{"formula": "amorphous indium gallium zinc oxide with an atomic ratio of In:Ga:Zn = 2:1:1", "case": "nearest metal to an H on metal at an O vacancy holding one H (charge -1; with two electrons trapped on metals)", "xc": "LAK ΔSCF on r2SCAN geometries", "remark": "not checked against measurements; a learned potential made the glass; most sites may ionize in a larger cell; some sites include a lasting rearrangement of the glass; most sites are probably less stable than at charge +1", "scatter (1σ) of the core-level In 3d binding-energy shift (over 10 sites where that is In) [eV]": 0.20, "scatter (1σ) of the core-level Zn 2p binding-energy shift (over 13 sites where that is Zn) [eV]": 0.29}
{"formula": "InGaZnO4 (amorphous, low density, 5.24 g/cm³)", "case": "metal atom (of those within 4 Å) whose 1s level changes most at interstitial H (charge +1)", "xc": "HSE06 ΔSCF on r2SCAN geometries", "remark": "not checked against measurements; a learned potential made the glass; most sites include a lasting rearrangement of the glass", "scatter (1σ) of the core-level In 3d binding-energy shift (over 7 sites where that is In) [eV]": 0.27}